Simulation summary

## Bi2O2S (P-3m1)
DFT-LDA results
remark: doubtful: it includes the strain energy of another functional's geometry
formation energy per atom: -1.2 eV atom⁻¹

## Ti2Si2TeSe (P4mm)
LDA+SOC results
remark: doubtful: it includes the strain energy of another functional's geometry
formation energy per atom: -0.8 eV atom⁻¹